Computed values

alpha-GeTe (R3m), (11-20) surface, 8.3 Å film by optB88-vdW (remark: doubtful: it includes the strain energy of another functional's geometry) → specific surface energy 0.33 J/m²
PdNiSi2 (Pmn21), (1 0 0) slab, 10.2 Å film by PBEsol → specific surface energy 1.79 J/m²
Ge3SSeTe (P3m1), (11-20) slab, 7.9 Å film by PBEsol (remark: doubtful: the cells may differ in a second way, such as a distortion that only some of them made, so their differences needn't come from the stated change) → specific surface energy 0.29 J/m²
alpha-B (R-3m), (0001) surface, 8.3 Å film by PBE (remark: doubtful: it includes the strain energy of another functional's geometry) → specific surface energy 3.52 J/m²
Si2CGe (I-42d), (1 1 0) slab, 8.8 Å film by rev-vdW-DF2 (remark: doubtful: it includes the strain energy of another functional's geometry) → specific surface energy 1.67 J/m²
LaScSi (I4/mmm), (1 0 0) slab, 8.7 Å film by PBE → specific surface energy 1.12 J/m²
CsK4 (C2/m), (010) surface, 7.4 Å film by LDA → specific surface energy 0.12 J/m²
Ir2GaPb (P-6m2), (11-20) surface, 3.9 Å film by optB88-vdW (remark: doubtful: it includes the strain energy of another functional's geometry) → specific surface energy 1.08 J/m²
alpha-CTa2 (P-3m1), (11-20) slab, 6.2 Å film by PBE (remark: doubtful: it includes the strain energy of another functional's geometry) → specific surface energy 3.56 J/m²
orthorhombic ZnGeN2 (Pna21), (0 1 0) slab, 16.2 Å film by PBE → specific surface energy 1.56 J/m²
Pt2Al3 (P-3m1), (10-10) slab, 10.9 Å film by LDA (remark: doubtful: it includes the strain energy of another functional's geometry) → specific surface energy 2.37 J/m²
BaHCl (P4/nmm), (1 0 0) slab, 8.7 Å film by PBE (remark: doubtful: it includes the strain energy of another functional's geometry) → specific surface energy 0.40 J/m²